DD-r²SCAN predicts that interstitial Ag in monoclinic HfO2 (total magnetic moment 1 μB for q = +2 and 0 μB for q = +1) has a configuration-coordinate difference ΔQ between the q = +2 and q = +1 equilibrium geometries of 8.45 amu^½ Å and a largest atomic displacement between the +2 and +1 charge states of 0.72 Å.